First-principles data

| compound | symmetry | functional | conduction-band effective mass [m0] |
|---|---|---|---|
| K4N2Br3 | C2/c, No. 15 | r²SCAN+rVV10 | 42.00 |
| RuThBa2O6 | C2/m, No. 12 | DFT (r2SCAN) | 16.00 |
| CuTl2F4 | I4/mmm, No. 139 | DFT (r2SCAN) | 4.40 |
| Fr2S2 | Immm, No. 71 | r²SCAN+rVV10 | 0.53 |